DFT results

LAK on r2SCAN geometries gives an O atom (bonded to 2 In and 1 Ga at 1.84 to 2.19 Å) in amorphous In-Ga-Zn-O (In:Ga:Zn = 2:3:1) (pristine, quenched model 7) (remark: such values missed their lab check; a learned potential made the glass) a quadrupole coupling C_Q of ¹⁷O of 5.01 MHz. LAK on r2SCAN geometries predicts that an O atom (bonded to 4 In at 2.10 to 2.33 Å) in amorphous In-Ga-O with In:Ga = 3:1 (pristine, quenched model 6) (remark: such values missed their lab check; a learned potential made the glass) has a quadrupole coupling C_Q of ¹⁷O of 1.46 MHz. r2SCAN with semicore states gives an O atom (bonded to 3 In at 2.06 to 2.24 Å) in amorphous In-Ga-Zn oxide (In:Ga:Zn = 10:1:1) (defect-free, quenched sample 6) (remark: such values missed their lab check; a learned potential made the glass) a quadrupole coupling C_Q of ¹⁷O of -3.72 MHz. HSE06 on r2SCAN geometries gives an O atom (bonded to 1 In, 2 Ga and 1 Zn; 2.77 Å from the defect) at interstitial H (charge -1; as H on metal; nearest metals Ga at 1.6 Å, Ga at 1.8 Å, Zn at 2.8 Å, Ga at 3.1 Å and In at 3.2 Å) in amorphous In-Ga-Zn-O (In:Ga:Zn = 1:4:1) (remark: such values missed their lab check; a learned potential made the glass; usually not the lowest form at this charge; the sign means little, as η is near 1) a quadrupole coupling C_Q of ¹⁷O of 2.04 MHz. LAK on r2SCAN geometries predicts that an O atom (bonded to 2 Ga and 1 Zn; 3.86 Å from the defect) at interstitial H (charge -1; as a hydroxyl; nearest metals Zn at 2.4 Å, In at 2.6 Å, Ga at 2.6 Å, Ga at 2.6 Å and Zn at 2.7 Å) in amorphous In-Ga-Zn-O (In:Ga:Zn = 1:3:6) (remark: such values missed their lab check; a learned potential made the glass; metals trap two of the electrons, and in HSE06 such forms are almost never as stable as charge +1) has a quadrupole coupling C_Q of ¹⁷O of 4.88 MHz. LAK on r2SCAN geometries predicts that an O atom (bonded to 4 In; 2.97 Å from the defect) at interstitial H (charge -1; as a hydroxyl; nearest metals Zn at 2.3 Å, Zn at 2.6 Å, In at 2.7 Å, In at 2.7 Å and In at 3.0 Å) in amorphous In-Zn-O with In:Zn = 5:1 (remark: such values missed their lab check; a learned potential made the glass; it may ionize in a larger cell; metals trap two of the electrons, and in HSE06 such forms are almost never as stable as charge +1; includes a lasting rearrangement of the glass; the sign means little, as η is near 1) has a quadrupole coupling C_Q of ¹⁷O of 2.31 MHz. LAK on r2SCAN geometries predicts that an O atom (bonded to 3 Ga; 2.78 Å from the defect) at an O vacancy (charge +2; the missing O was bonded to 3 Ga; nearest metals Ga at 2.0 Å, Ga at 2.1 Å, Ga at 2.2 Å, In at 3.2 Å and Ga at 3.7 Å) in amorphous In-Ga-O with In:Ga = 1:2 (remark: such values missed their lab check; a learned potential made the glass; includes a lasting rearrangement of the glass) has a quadrupole coupling C_Q of ¹⁷O of 6.41 MHz. HSE06 on r2SCAN geometries predicts that an O atom (bonded to 2 Ga; 3.50 Å from the defect) at an O vacancy (charge 0; the missing O was bonded to 2 Ga and 1 Zn; nearest metals Ga at 1.2 Å, Ga at 1.5 Å, Zn at 2.7 Å, Ga at 3.5 Å and Zn at 3.6 Å) in amorphous Ga-Zn-O with Ga:Zn = 2:1 (remark: such values missed their lab check; a learned potential made the glass; includes a lasting rearrangement of the glass) has a quadrupole coupling C_Q of ¹⁷O of -5.29 MHz. HSE06 on r2SCAN geometries gives an O atom (bonded to 4 Zn; 3.13 Å from the defect) at interstitial H (charge -1; as a hydroxyl; nearest metals Zn at 2.3 Å, Zn at 2.4 Å, Zn at 2.5 Å, Ga at 2.5 Å and Zn at 2.7 Å) in amorphous Ga-Zn-O with Ga:Zn = 1:5 (remark: such values missed their lab check; a learned potential made the glass; metals trap two of the electrons, and in HSE06 such forms are almost never as stable as charge +1; includes a lasting rearrangement of the glass) a quadrupole coupling C_Q of ¹⁷O of -1.31 MHz. DFT-r2SCAN gives an O atom (bonded to 3 Ga; 2.87 Å from the defect) at an O vacancy (charge 0; the missing O was bonded to 3 Ga; nearest metals Ga at 1.5 Å, Ga at 1.6 Å, Ga at 2.2 Å, Ga at 3.1 Å and Zn at 3.5 Å) in amorphous Ga-Zn-O with Ga:Zn = 5:1 (remark: such values missed their lab check; a learned potential made the glass) a quadrupole coupling C_Q of ¹⁷O of 5.38 MHz and a field-gradient asymmetry η of 0.40. HSE06 on r2SCAN geometries predicts that an O atom (bonded to 2 Ga and 1 Zn; to 1 In, 2 Ga and 1 Zn without the defect; 3.15 Å from the defect) at an O vacancy holding one H (charge -1; as H on metal; the missing O was bonded to 2 In and 2 Ga; nearest metals Ga at 1.6 Å, In at 2.1 Å, Ga at 2.2 Å, In at 2.8 Å and Zn at 3.4 Å) in amorphous In-Ga-Zn-O (In:Ga:Zn = 3:2:1) (remark: such values missed their lab check; a learned potential made the glass; it may ionize in a larger cell; metals trap two of the electrons, and in HSE06 such forms are almost never as stable as charge +1; the sign means little, as η is near 1) has a quadrupole coupling C_Q of ¹⁷O of 3.77 MHz. HSE06 on r2SCAN geometries gives an O atom (bonded to 4 Zn; 2.82 Å from the defect) at an O vacancy with one H 2.9 Å away (charge -1; as H on metal; the missing O was bonded to 4 Zn; the metals nearest to the vacant site are Zn at 1.1 Å, Zn at 1.6 Å, Zn at 2.2 Å, Zn at 3.2 Å and Zn at 3.3 Å) in amorphous In-Ga-Zn-O (In:Ga:Zn = 1:1:4) (remark: such values missed their lab check; a learned potential made the glass; metals trap two of the electrons, and in HSE06 such forms are almost never as stable as charge +1; includes a lasting rearrangement of the glass; the sign means little, as η is near 1) a quadrupole coupling C_Q of ¹⁷O of 0.89 MHz. LAK on r2SCAN geometries predicts that an O atom (bonded to 2 In and 2 Zn; 3.31 Å from the defect) at interstitial H (charge -1; as H on metal; nearest metals Zn at 1.6 Å, In at 1.9 Å, Zn at 2.7 Å, Zn at 3.0 Å and Zn at 3.1 Å) in amorphous In-Zn-O with In:Zn = 1:3 (remark: such values missed their lab check; a learned potential made the glass; usually not the lowest form at this charge) has a quadrupole coupling C_Q of ¹⁷O of 1.81 MHz. LAK on r2SCAN geometries predicts that an O atom (bonded to 3 Ga; 3.19 Å from the defect) at an O vacancy holding two H (charge +2; as one H on metal and a hydroxyl; the missing O was bonded to 3 Ga; nearest metals Ga at 1.8 Å, Ga at 2.1 Å, Ga at 2.1 Å, Ga at 3.1 Å and Ga at 3.6 Å) in amorphous In-Ga-O with In:Ga = 1:5 (remark: such values missed their lab check; a learned potential made the glass) has a quadrupole coupling C_Q of ¹⁷O of 5.30 MHz. LAK on r2SCAN geometries predicts that an O atom (bonded to 1 In, 1 Ga and 2 Zn; 2.85 Å from the defect) at an O vacancy (charge 0; the missing O was bonded to 2 In and 2 Zn; nearest metals In at 1.6 Å, In at 1.9 Å, Zn at 2.3 Å, Zn at 2.7 Å and Zn at 2.9 Å) in amorphous In-Ga-Zn-O (In:Ga:Zn = 5:1:6) (remark: such values missed their lab check; a learned potential made the glass) has a quadrupole coupling C_Q of ¹⁷O of -1.89 MHz. DFT-r2SCAN gives an O atom (bonded to 2 In and 1 Zn; 3.52 Å from the defect) at an O vacancy with one H 3.9 Å away (charge -1; as H on metal; the missing O was bonded to 2 In and 1 Zn; the metals nearest to the vacant site are Ga at 1.1 Å, Zn at 1.8 Å, Zn at 2.0 Å, In at 3.3 Å and Zn at 3.4 Å) in amorphous In-Ga-Zn oxide (In:Ga:Zn = 3:1:1) (remark: such values missed their lab check; a learned potential made the glass; it may ionize in a larger cell; metals trap two of the electrons, and in HSE06 such forms are almost never as stable as charge +1) a quadrupole coupling C_Q of ¹⁷O of 4.41 MHz and a field-gradient asymmetry η of 0.34. LAK on r2SCAN geometries predicts that an O atom (bonded to 3 Ga at 1.86 to 1.90 Å) in amorphous form of Ga₂O₃ (pristine, quenched model 6) (remark: such values missed their lab check; a learned potential made the glass) has a quadrupole coupling C_Q of ¹⁷O of 5.92 MHz. LAK on r2SCAN geometries gives an O atom (bonded to 1 In and 2 Zn at 1.89 to 2.04 Å) in amorphous In-Ga-Zn-O (In:Ga:Zn = 1:3:2) (pristine, quenched model 8) (remark: such values missed their lab check; a learned potential made the glass) a quadrupole coupling C_Q of ¹⁷O of 5.17 MHz. DFT-r2SCAN gives an O atom (bonded to 2 Ga and 2 Zn; 3.21 Å from the defect) at an O vacancy (charge 0; the missing O was bonded to 2 Ga and 1 Zn; nearest metals Ga at 1.6 Å, Zn at 1.7 Å, Ga at 2.8 Å, Zn at 3.0 Å and Ga at 3.2 Å) in amorphous Ga-Zn-O with Ga:Zn = 1:1 (remark: such values missed their lab check; a learned potential made the glass) a quadrupole coupling C_Q of ¹⁷O of 3.95 MHz and a field-gradient asymmetry η of 0.80. LAK on r2SCAN geometries predicts that an O atom (bonded to 1 In and 3 Zn; 2.38 Å from the defect) at an O vacancy (charge +2; the missing O was bonded to 1 Ga and 2 Zn; nearest metals Zn at 2.0 Å, Ga at 2.4 Å, Zn at 2.7 Å, Zn at 2.8 Å and Ga at 3.3 Å) in amorphous In-Ga-Zn oxide (In:Ga:Zn = 2:1:3) (remark: such values missed their lab check; a learned potential made the glass; includes a lasting rearrangement of the glass) has a quadrupole coupling C_Q of ¹⁷O of 1.87 MHz. LAK on r2SCAN geometries gives an O atom (bonded to 2 In and 2 Ga at 1.85 to 2.23 Å) in amorphous In-Ga-O with In:Ga = 2:1 (pristine, quenched model 8) (remark: such values missed their lab check; a learned potential made the glass) a quadrupole coupling C_Q of ¹⁷O of 2.60 MHz. DFT-r2SCAN gives an O atom (bonded to 2 In and 2 Zn; 3.65 Å from the defect) at an O vacancy holding two H (charge 0; as two H on metals; the missing O was bonded to 3 In and 1 Ga; nearest metals Ga at 1.9 Å, In at 2.3 Å, In at 2.4 Å, In at 2.8 Å and Zn at 3.3 Å) in amorphous InGaZnO4 of low density (5.53 g/cm³) (remark: such values missed their lab check; a learned potential made the glass; includes a lasting rearrangement of the glass) a quadrupole coupling C_Q of ¹⁷O of -1.93 MHz and a field-gradient asymmetry η of 0.29. HSE06 on r2SCAN geometries gives an O atom (bonded to 3 In; 2.98 Å from the defect) at an O vacancy holding two H (charge +2; as one H on metal and a hydroxyl; the missing O was bonded to 2 In and 2 Zn; nearest metals Zn at 1.9 Å, In at 2.4 Å, Zn at 2.7 Å, In at 2.7 Å and Zn at 3.1 Å) in amorphous In-Zn-O with In:Zn = 1:2 (remark: such values missed their lab check; a learned potential made the glass) a quadrupole coupling C_Q of ¹⁷O of 4.98 MHz. HSE06 on r2SCAN geometries predicts that an O atom (bonded to 4 In; 3.03 Å from the defect) at interstitial H (charge -1; as a hydroxyl; nearest metals Zn at 2.5 Å, In at 2.5 Å, Zn at 2.5 Å, In at 2.9 Å and Zn at 3.1 Å) in amorphous In-Zn-O with In:Zn = 2:1 (remark: such values missed their lab check; a learned potential made the glass; it may ionize in a larger cell; metals trap two of the electrons, and in HSE06 such forms are almost never as stable as charge +1) has a quadrupole coupling C_Q of ¹⁷O of 1.46 MHz.